r2SCAN run on KHgAs (#194) finished: calculated density = 5.83 g/cm^3, decomposition energy (negative if stable) = -43 meV per atom, E_coh per atom = 1.85 eV/atom, electronic density of states at the Fermi level N(E_F) = 0.03 per eV per atom
r2SCAN run on NiTiS₃ (#148) finished: calculated density = 4.00 g/cm^3, decomposition energy (negative if stable) = 36 meV per atom, E_coh per atom = 4.70 eV/atom
r²SCAN+rVV10 run on bismuth sesquioxide (#167) finished: calculated density = 9.80 g/cm^3, E_coh per atom = 4.04 eV/atom; vs measured: Bi2O3 (P21/c): cohesive energy = 1735.6 kJ/mol (298 K, enthalpy of atomisation at 298.15 K); Bi2O3 (α (bismite), P21/c): density = 9.371 g/cm³ (X-ray)
r²SCAN+U run on Sr₂UF₈ (#139) finished: calculated density = 4.92 g/cm^3, decomposition energy (negative if stable) = 57 meV per atom
r2SCAN run on Ti₄NiAg (#123) finished: calculated density = 6.27 g/cm^3, decomposition energy (negative if stable) = -1 meV per atom, E_coh per atom = 4.54 eV/atom, electronic density of states at the Fermi level N(E_F) = 0.69 per eV per atom
r2SCAN run on BaRh₅ (#191) finished: calculated density = 10.05 g/cm^3, decomposition energy (negative if stable) = 111 meV per atom, E_coh per atom = 4.84 eV/atom, electronic density of states at the Fermi level N(E_F) = 1.29 per eV per atom
r²SCAN+U run on Ca₃CdCr₈O₁₆ (#25) finished: calculated density = 4.60 g/cm^3, decomposition energy (negative if stable) = 25 meV per atom
r²SCAN+U run on Ba₂MnTaO₆ (#139) finished: calculated density = 7.48 g/cm^3, decomposition energy (negative if stable) = 2 meV per atom
r2SCAN run on NaCrFeP₂ (#129) finished: calculated density = 4.28 g/cm^3, decomposition energy (negative if stable) = 93 meV per atom, E_coh per atom = 3.63 eV/atom, electronic density of states at the Fermi level N(E_F) = 0.46 per eV per atom
r2SCAN run on Li₂TiS₃ (#71) finished: calculated density = 2.71 g/cm^3, decomposition energy (negative if stable) = 48 meV per atom, E_coh per atom = 4.28 eV/atom
PBE run on Gd₃V₂B₁₀ (#191) finished: calculated density = 7.34 g/cm^3, E_coh per atom = 6.22 eV/atom, electronic density of states at the Fermi level N(E_F) = 0.22 per eV per atom
r2SCAN run on Ba₂YHO₃ (#129) finished: calculated density = 5.17 g/cm^3, decomposition energy (negative if stable) = -11 meV per atom, E_coh per atom = 5.45 eV/atom
PBE run on rhombohedral Cr2S3 (R-3) finished: calculated density = 3.95 g/cm^3, decomposition energy (negative if stable) = -22 meV per atom, E_coh per atom = 4.22 eV/atom; vs measured: density = 3.92 g/cm³ (rhombohedral, theoretical density); Cr2S3 (phase not stated): cohesive energy = 4.05 eV per atom (heats of formation)
r²SCAN+U run on Na2CoGeO4 (P2/c) finished: calculated density = 4.86 g/cm^3, decomposition energy (negative if stable) = 35 meV per atom
r²SCAN+rVV10 run on PbSnMo₂S₆ (#3) finished: calculated density = 5.53 g/cm^3, decomposition energy (negative if stable) = 32 meV per atom, E_coh per atom = 4.50 eV/atom
PBE run on CsKTe (#129) finished: calculated density = 3.40 g/cm^3, E_coh per atom = 2.37 eV/atom
r²SCAN+rVV10 run on ZnIn₂Br₄ (#132) finished: calculated density = 4.71 g/cm^3, decomposition energy (negative if stable) = 38 meV per atom, E_coh per atom = 2.66 eV/atom
r2SCAN run on La₂OSe₂ (#164) finished: calculated density = 5.31 g/cm^3, decomposition energy (negative if stable) = 608 meV per atom, E_coh per atom = 5.42 eV/atom
r2SCAN run on ZrCu2P2 (P-3m1) finished: calculated density = 6.04 g/cm^3, decomposition energy (negative if stable) = -93 meV per atom, E_coh per atom = 4.83 eV/atom, electronic density of states at the Fermi level N(E_F) = 0.11 per eV per atom
r²SCAN+rVV10 run on TlMo₂Cl₇ (#2) finished: calculated density = 4.56 g/cm^3, decomposition energy (negative if stable) = 42 meV per atom, E_coh per atom = 3.59 eV/atom
r²SCAN+rVV10 run on SrNi₃O₆ (#162) finished: calculated density = 5.03 g/cm^3, decomposition energy (negative if stable) = 37 meV per atom, E_coh per atom = 4.91 eV/atom
r2SCAN run on Mn2Th3N6 (I4/mmm) finished: calculated density = 9.56 g/cm^3, E_coh per atom = 6.18 eV/atom
r²SCAN+rVV10 run on Cs₂MnGeF₆ (#38) finished: calculated density = 4.85 g/cm^3, decomposition energy (negative if stable) = 88 meV per atom, E_coh per atom = 4.25 eV/atom
r2SCAN run on Ti₄Fe₃Pd (#229) finished: calculated density = 6.84 g/cm^3, decomposition energy (negative if stable) = 46 meV per atom, E_coh per atom = 4.87 eV/atom, electronic density of states at the Fermi level N(E_F) = 0.81 per eV per atom
r2SCAN run on Na₂FeGeS₄ (#121) finished: calculated density = 3.10 g/cm^3, decomposition energy (negative if stable) = 61 meV per atom, E_coh per atom = 3.64 eV/atom
r²SCAN+rVV10 run on LuSbO₄ (#13) finished: calculated density = 8.16 g/cm^3, decomposition energy (negative if stable) = 21 meV per atom, E_coh per atom = 5.78 eV/atom
PBE run on Ag2Se7S11 (P1) finished: calculated density = 2.79 g/cm^3, decomposition energy (negative if stable) = 47 meV per atom, E_coh per atom = 2.82 eV/atom
r²SCAN+rVV10 run on Cu₃W₂Cl₉ (#1) finished: calculated density = 5.01 g/cm^3, decomposition energy (negative if stable) = 62 meV per atom, E_coh per atom = 3.75 eV/atom
r²SCAN+rVV10 run on NaIn₄Br₅ (#63) finished: calculated density = 4.74 g/cm^3, E_coh per atom = 2.83 eV/atom
r²SCAN+rVV10 run on ordered WTe₁.₅Se₀.₅ (#31), spin-paired calculation finished: calculated density = 9.09 g/cm^3, E_coh per atom = 4.73 eV/atom, electronic density of states at the Fermi level N(E_F) = 0.176 per eV per atom
r²SCAN+D4 run on (CNCl)₃(CCl₄) (#6) finished: calculated density = 1.72 g/cm^3
r²SCAN+rVV10 run on InSiSe₃ (#12) finished: calculated density = 5.02 g/cm^3, decomposition energy (negative if stable) = -52 meV per atom, E_coh per atom = 3.73 eV/atom